Task: estimate the r2SCAN result for Fe3AlSi2 (P4/mmm).
Answer: F_vib(50 K) 56 meV per atom, F_vib(100 K) 56 meV per atom, F_vib(200 K) 48 meV per atom, F_vib(298 K) 33 meV per atom, F_vib(600 K) -53 meV per atom and F_vib(1000 K) -225 meV per atom

Q: What does HSE06 + spin-orbit coupling give for electrons in RhV3O9 (C2/c)?
A: The maximum S²σ/τ at room temperature is 7.9 ×10¹⁰ W/(m K² s), the maximum S²σ/τ at 600 K is 18 ×10¹⁰ W/(m K² s) and the maximum S²σ/τ at 900 K is 24 ×10¹⁰ W/(m K² s).